Computed values

tetragonal Rb$_2$ClI [P4/mmm, #123], Se substitutional on Cl, site fraction 1/8
functional: MACE-MPA-0 (machine-learned potential)
ΔE$_{sub}$: 2.5 eV

tetragonal RhNiAl$_2$ [P4/mmm, #123], neutral antisite Ni on the Rh sublattice, 32 atoms per supercell, pure elements as reference
functional: MACE-MPA-0 (machine-learned potential)
defect formation enthalpy ΔH$_f$: 1.0 eV

W3GeSi5 [Fmm2], (010) surface, 6.9 Å film
functional: DFT-LDA
remark: doubtful: it includes the strain energy of another functional's geometry
surface energy: 2.6 J/m²

CdIn2Se4 [I-42m], (101) surface, 5.3 Å film
functional: optB86b-vdW
remark: doubtful: it includes the strain energy of another functional's geometry
surface energy: 0.6 J/m²

monoclinic Ga$_3$TeSe$_2$ [Cm, #8]
functional: PBE+D3(BJ)
cell volume per atom: 26 A^3/atom

MnFePtNi [P4mm], (110) surface, 5.7 Å film
functional: DFT (PBEsol)
mean density of states in a window of roughly ±0.2 eV centred on E$_F$: 0.870 states/eV per atom
spin polarization near the Fermi level: -43.88 %
maximum site-projected spin moment: 3.869 μB

tetragonal WGe$_2$ [I4/mmm, #139], Sn substitutional on Ge, site fraction 1/18
functional: DFT (PBEsol)
mean density of states in a window of roughly ±0.4 eV centred on E$_F$: 0.276 states/eV per atom

hexagonal close-packed Ru
functional: PBE+rVV10L
mean density of states in a window of roughly ±0.2 eV centred on E$_F$: 0.797 states/eV per atom